{"compound": "Cu2AuGe4", "space_group": "C2/m, monoclinic", "method": "DFT-r2SCAN", "remark": "metallic, and in good metals electrons carry most of the heat", "B/G": 3.88, "longitudinal sound velocity [km/s]": 3.98, "speed of sound (transverse waves) [km/s]": 1.74, "average sound speed v_avg [km/s]": 1.97, "T_Debye [K]": 227, "minimum lattice thermal conductivity κ_min [W/m-K]": 0.63}